First-principles data

Q: What does HSE06 give for monoclinic thallium chromium hafnium selenide TlCrHfSe4 (P2/m, #10)?
A: The calculated band-gap energy is 1.19 eV.

Q: What does HSE06 give for monoclinic molybdenum nitride Mo2N3 (Cm, #8)?
A: The calculated band-gap energy is 0.00 eV.

Task: estimate the HSE06 result for monoclinic VFe4Ir intermetallic (C2/m, #12).
Answer: calculated band-gap energy 0.00 eV

Q: What does HSE06 give for rhombohedral RaCo3V2O8(OH)2 (R-3m, #166)?
A: The calculated band-gap energy is 3.69 eV.

Q: What does HSE06 give for CaAgCuF6 (P-31c)?
A: The calculated band-gap energy is 1.37 eV.

Task: estimate the HSE06 result for trigonal lanthanum silver gold germanide La2AgAuGe2 (P3m1, #156).
Answer: calculated band-gap energy 0.00 eV

Q: What does HSE06 give for cubic thallium silver titanium telluride TlAg3TiTe4 (P-43m, #215)?
A: The calculated band-gap energy is 1.88 eV.

Q: What does r2SCAN+rVV10 give for AsO2 (Pc)?
A: The calculated band-gap energy is 3.92 eV.

Q: What does HSE06 give for SrLaFeTiO6 (F-43m)?
A: The calculated band-gap energy is 3.41 eV.

Q: What does HSE06 give for Rb3K4AgF8 (C2/m)?
A: The calculated band-gap energy is 5.27 eV.

Q: What does HSE06 give for rhombohedral NdSb5O12 (R-3m, #166) (remark: 4f levels left out)?
A: The calculated band-gap energy is 4.69 eV.

Q: What does r²SCAN give for orthorhombic yttrium nickel telluride Y7Ni2Te2 (Imm2, #44)?
A: The calculated band-gap energy is 0.00 eV.

Q: What does HSE06 give for Cs2CuMoS4 (Fddd)?
A: The calculated band-gap energy is 1.08 eV.

Task: estimate the r²SCAN result for tetragonal lanthanum yttrium manganese silicide La3YMn4Si4 (P4mm, #99).
Answer: calculated band-gap energy 0.00 eV

Task: estimate the GW (G₀W₀@r2SCAN) result for monoclinic yttrium aluminum nitride YAl7N8 (Cm, #8).
Answer: calculated band-gap energy 5.04 eV

Q: What does HSE06 give for Fr2NaVCl6 (Fm-3m)?
A: The calculated band-gap energy is 2.99 eV.

Task: estimate the HSE06 result for orthorhombic strontium niobium hydride SrNbH5 (Pnnm, #58).
Answer: calculated band-gap energy 0.33 eV

Q: What does r2SCAN+rVV10 give for C12H8ClN3OS (P-1)?
A: The calculated band-gap energy is 2.92 eV.

Task: estimate the r²SCAN result for monoclinic rubidium promethium fluoride Rb3PmF6 (P21/c, #14) (remark: 4f levels left out).
Answer: calculated band-gap energy 7.02 eV

Q: What does HSE06 give for K3Mg2ZnF9 (P-3m1)?
A: The calculated band-gap energy is 8.52 eV.

Q: What does HSE06 give for cubic francium rubidium yttrium fluoride Fr2RbYF6 (Fm-3m, #225)?
A: The calculated band-gap energy is 8.07 eV.

Q: What does r2SCAN+U give for monoclinic sodium yttrium manganese oxide Na3Y2MnO6 (C2/m, #12)?
A: The calculated band-gap energy is 1.14 eV.

Task: estimate the r²SCAN result for tetragonal radium hafnium oxide Ra3Hf2O7 (I4/mmm, #139).
Answer: calculated band-gap energy 4.14 eV

Q: What does r²SCAN give for trigonal disodium hexafluorotitanate (Na2TiF6) (P321, #150)?
A: The calculated band-gap energy is 5.53 eV.

Q: What does HSE06 give for SrMgSi2O6 (C2/c)?
A: The calculated band-gap energy is 6.22 eV.

Q: What does HSE06 give for monoclinic potassium osmium oxide K4OsO5 (C2, #5)?
A: The calculated band-gap energy is 2.56 eV.

Q: What does r²SCAN give for triclinic KNaB12H12 (P1, #1)?
A: The calculated band-gap energy is 5.78 eV.

Task: estimate the HSE06 result for orthorhombic potassium yttrium manganese sulfide KYMnS3 (Cmcm, #63).
Answer: calculated band-gap energy 3.08 eV

Task: estimate the r²SCAN result for tetragonal lanthanum magnesium hydride LaMg2H7 (P41212, #92).
Answer: calculated band-gap energy 2.99 eV

Q: What does HSE06 give for monoclinic thallium uranium chloride TlUCl6 (C2/m, #12)?
A: The calculated band-gap energy is 3.60 eV.

Q: What does HSE06 give for tetragonal NpOBr (P4/nmm, #129)?
A: The calculated band-gap energy is 2.66 eV.

Q: What does HSE06 give for monoclinic C14H18Cl2N2O2Pd (P21/c, #14)?
A: The calculated band-gap energy is 3.29 eV.